Simulation summary

gas-phase dissociative electron attachment e⁻ + Al(SiMe3)Cl2 → Al(SiMe3)Cl + Cl⁻ by ωB97M-V//ωB97X-D3(BJ) (remark: not checked against measurements) → Eth (thermochemical, 0 K) 1.48 eV
gas-phase dissociative ionization e⁻ + ZrCpF3 → ZrF3⁺ + Cp + 2 e⁻ by r²SCAN-D4//ωB97X-D3(BJ) (remark: not checked against measurements) → Eth (thermochemical, 0 K) 11.87 eV
gas-phase dissociative ionization e⁻ + (SiMe2OMe)2O → CH3Si(O)(CH3)OSi(CH3)2OCH3 + CH3⁺ + 2 e⁻, parent molecule: 1,3-dimethoxytetramethyldisiloxane by ωB97M-V//ωB97X-D3(BJ) (remark: not checked against measurements) → Eth (thermochemical, 0 K) 13.71 eV
gas-phase dissociative electron attachment e⁻ + SiH3Ph → SiH3⁻ + Ph by B2GP-PLYP-D3(BJ)//ωB97X-D3(BJ) (remark: not checked against measurements) → Eth (thermochemical, 0 K) 2.92 eV